ωB97M-V/SMD//B3LYP-D4 predicts that the HF-assisted [GeF4-F]⁻ + H2O reaction (Ge–F bond cleavage, aqueous) (3 additional explicit H₂O, etchant at 1 mol L⁻¹, associative reaction path) (remark: this method missed its lab check; the change with temperature is unreliable) has a Gibbs free energy barrier at 80 °C (largest rise from the reactants or any preceding minimum) of 65.2 kJ/mol and a log10 of the pseudo-first-order Eyring rate constant per bond in s⁻¹ at 80 °C and 1 mol/L etchant of 3.2.
rev-vdW-DF2//r²SCAN+rVV10 predicts that the reaction Ru(tmm)(CO)3 → Ru(tmm)(CO)2* + CO* (Ru(tmm)(CO)3 = tricarbonyl(trimethylenemethane)ruthenium) at a full inhibitor layer of trimethoxy(propyl)silane (bound by Si(nPr)(OMe)3 → SiC6H15O3* + ½ H2; 1.9 per nm²), less one molecule per cell, on bare Ru(0001) (1.57 nm² cell) (remark: not checked against measurements; other bonds change too) has an ETS relative to the separated reactants of -3.37 eV, a ΔETS = ETS(with inhibitor) − ETS(without inhibitor), best site on each surface of -0.04 eV and an adsorbed-product state energy with respect to the isolated reactants of -3.49 eV.
B2GP-PLYP-D3(BJ)//ωB97X-D3(BJ) gives the gas-phase dissociation Si(NH2)(NMe2)2 → Si(NH2)(NMe2) + NMe2 (remark: not checked against measurements) a D_0 of 1.87 eV.
DD-r²SCAN gives a vacancy–hydrogen defect pair (Va_Hf–H_i) in hafnia in Pca2_1, orthorhombic (charge-state-specific ground-state geometry) (remark: not checked against measurements) a relaxation volume in charge state -1 with the Fermi level at the valence band maximum of 4.7 Å3, a relaxation volume in charge state -1 with the Fermi level at the conduction band minimum of 2.9 Å3, a gradient of formation energy against tensile biaxial strain, (001) plane, charge -1, p-type limit (EF at VBM) of 0 meV/% and a formation energy change per unit tensile strain under [100] uniaxial stress, q = -1, EF at the valence band maximum of 68 meV/%.